Simulation summary

Formula & Symmetry & Case & Method & Remark & net magnetization [Bohr magnetons per atom] \\
\hline
Fe6GaIn & P4/mmm, No. 123 & - & r²SCAN & - & 1.9 \\
RuFe3Zn4 & P4/mmm, No. 123 & on the lattice of RuFe3Al4 & vdW-DF2 & - & 0.8 \\
Zr2Fe3Ni & R-3m, No. 166 & - & HSE & not the ground state & 1.5 \\
Cs3OsO4 & I4/mmm, No. 139 & - & SCAN & - & 0.1 \\
Pd2Co3Ni2 & R3m & - & MS0 & - & 1.1 \\
MgHgMn2Te4 & R3m, No. 160 & - & HSE12s & not the ground state & 1.2 \\
Hf2FeSi & Pmmn & - & HSE & - & 0.5 \\
Ni2SbAsO8 & Imm2, No. 44 & - & GGA-PBEsol & - & 0.2 \\
MnRu2PdCo2 & P4mm, No. 99 & - & r2SCAN+rVV10 & not the ground state; doubtful: it relaxed to a cell whose proportions differ from the given one's by over 8% & 2.0 \\
FeZn5Cd & Ama2 & - & GAM & - & 0.3 \\
NpAlGa & P6/mmm & P6/mmm order with 20% unlike pairs & GGA-PBEsol & - & 1.2 \\
IrTl2SbO8 & Cmmm & - & LAK & - & 0.2 \\
FePtPd3Ir3 & Pmm2, No. 25 & spins parallel & PBEsol+SOC & - & 0.4 \\
Fe2S3 & C2/m, No. 12 & - & GGA-PBEsol & - & 0.5 \\
MnCoPd2 & C2/m, No. 12 & on the lattice of MnCoNi2 & GGA-PBEsol & doubtful & 0.1 \\
CoNi2Cu3Al6 & Pm, No. 6 & +4.5% biaxial strain in the (001) plane, other dimensions held & r²SCAN & - & 0.1 \\
VSn3S2Se6 & P2/m, No. 10 & - & r2SCAN+rVV10 & - & 0.1 \\
beta-Co2P2O7 & - & - & GGA-PBEsol & - & 0.5 \\
MnFe3 & R-3m, No. 166 & - & LAK & - & 2.7 \\
U2Ni3Al & P63/mmc, No. 194 & +1.6% uniaxial strain along [11-20] & DFT-LDA & - & 0.2 \\
UPt2In & I4/mmm, No. 139 & +3% biaxial strain in the (001) plane, other dimensions held & LDA (VWN) & - & 0.0 \\
RhCo2Ni & Pmm2 & - & r²SCAN & - & 1.3 \\
Co2PtCu & P4mm, No. 99 & on the lattice of Co2NiCu & DFT-LDA & - & 0.7 \\
MnIr4CuAl2 & P4/mmm & on the lattice of MnIr4CuGa2 & r²SCAN & doubtful & 0.0 \\
CsFe2Bi2 & I4/mmm, No. 139 & - & GGA-PBEsol & - & 0.9 \\
TGG (Tb3Ga5O12) & - & - & TASK & - & 0.9 \\
Ir5Co & Amm2, No. 38 & spins parallel & r²SCAN & - & 0.5 \\
Fe2Ir4GaAl & P4/mmm & - & r2SCAN-L & - & 1.1 \\
YFeC2 & Amm2, No. 38 & - & HSE03 & - & 0.5 \\
Fe2Pt3Pd2 & C2/m & spins 120° spiral & r²SCAN & - & 0.0 \\
LaCo12 & I4/mmm & - & r²SCAN & - & 1.6 \\
MnNi3Co3Pt & P4mm, No. 99 & - & HSE & doubtful: the cell isn't fully relaxed & 1.6 \\